Calculated properties

* C8H14N2O9 (P21): r2SCAN+rVV10 mean Bader atomic volume of carbon 5.6 Å³, mean Bader atomic volume of hydrogen 3.5 Å³, mean Bader atomic volume of oxygen 16.0 Å³, mean Bader atomic volume of nitrogen 14.5 Å³
* MnNi7As2 (manganese nickel arsenide) (I4/mmm, tetragonal): DFT-r2SCAN mean Bader atomic volume of manganese 10.4 Å³, mean Bader atomic volume of nickel 11.9 Å³, mean Bader atomic volume of arsenic 15.3 Å³
* ordered Ba0.0625Sr0.875Ca0.0625 (P4/mmm, tetragonal): DFT-r2SCAN mean Bader atomic volume of barium 52.5 Å³, mean Bader atomic volume of strontium 53.7 Å³, mean Bader atomic volume of calcium 82.7 Å³
* Y4ZnSe2 (C2/m): r2SCAN+rVV10 mean Bader atomic volume of yttrium 20.7 Å³, mean Bader atomic volume of zinc 35.8 Å³, mean Bader atomic volume of selenium 31.2 Å³